{"formula": "C11b CuHf2", "case": "+2.4% strain along the [001] axis, no transverse cell relaxation", "xc": "DFT-PBEsol", "average nearest-neighbour interatomic distance [Å]": 2.832, "minimum distance from Cu to its nearest neighbors [Å]": 2.832, "maximum first-shell Cu–neighbour separation r_max [Å]": 3.134}